Computed values

We ran r2SCAN on KNaS in Pnma and found that its calculated maximum gap around the Fermi energy is 3.224 eV and its calculated gap between the highest occupied and lowest unoccupied levels is 3.224 eV. We ran LDA on Pt substituting for Ni (4-fold site) in Ca2Ni3ZnSi4 in C222 (1 in 9) and found that its electronic density of states near the Fermi level (within about 0.4 eV) is 0.430 states/eV per atom. When the (11-20) ZnGeN2 surface in R3m, #160 (4.8 Å film) is calculated with LDA (remark: doubtful: it includes the strain energy of another functional's geometry), the surface energy σ is 1.63 J m-2. When the (110) BeH2 surface in I-42d, #122 (8.3 Å film) is calculated with r2SCAN, the E_vac − E_VBM is 7.88 eV.